r²SCAN run on CsLaCdSe3 [Cmcm, #63] finished: work of adhesion at the interface with Ag(001) calculated with the r2SCAN functional = 0.05 J m-2, specific interfacial energy in contact with silver (001) using the r2SCAN functional = 1.18 J m-2, r2SCAN wetting ratio with Ag(001) = 0.03